{"compound": "beta-Mn2V2O7", "system": "iron dopant on a manganese site, 1-in-6 replacement", "method": "DFT (PBE)", "remark": "not the ground state", "length of lattice vector a [angstrom]": 6.409, "lattice parameter b [angstrom]": 8.730, "lattice parameter c [angstrom]": 5.048, "mean dopant–neighbour distance over the 6 closest atoms [angstrom]": 2.103, "relative change in volume per atom [%]": -0.555}
{"compound": "Ag2ClBr", "space_group": "No. 166", "system": "(11-20) face, t_film = 6.1 Å", "method": "HSE06@PBE", "theoretical bandgap energy [eV]": 2.15}
{"compound": "PbSeO3", "space_group": "No. 11", "system": "(001) face, t_film = 12.8 Å", "method": "DFT (r2SCAN)", "ionization potential [eV]": 5.95}
{"compound": "LiSbTi2O6", "space_group": "No. 146", "method": "DFT (PBE)", "enthalpy of formation [eV per atom]": -2.44}